Calculated properties

hybrid DFT (HSE06) run on Ac4Ni4PtHf4Sn3Sb2F10 (P3m1) finished: atomic volume = 17.8 Å^3/atom
r2SCAN+rVV10 run on Pb2F3 (Pca21) finished: atomic volume = 18.5 Å^3/atom
DFT (r2SCAN) run on SrBeSi5 (P21/c) finished: atomic volume = 18.8 Å^3/atom
r2SCAN+U run on Mg11Mn7Fe2GaRhTiGe7O40 (R3m) finished: atomic volume = 10.6 Å^3/atom